Computed values

Ba4Si2N4Br2ICl (P1, #1)
functional: HSE06+BSE
binding energy E_bind of the lowest momentum-direct exciton: 1.282 eV

Zr5Zn2C3 (R-3m)
functional: r2SCAN
mass density: 6.333 g cm⁻³
average nearest-neighbor distance: 2.435 Å
a-axis lattice constant: 3.326 Å
c lattice constant: 51.16 Å
mean distance between the zinc site and the 12 closest atoms: 3.169 Å

Mo2Ti2S3Te5 (P3m1)
functional: r2SCAN+rVV10
remark: doubtful: a label or description may not fit the structure that was computed
first-shell ⟨d⟩ at the Ti site: 2.626 Å

Fe2Rh3Pt2 (C2/m)
functional: r2SCAN+rVV10
remark: not the ground state; doubtful: it includes the strain energy of another functional's geometry
formation enthalpy: -0.17 eV/atom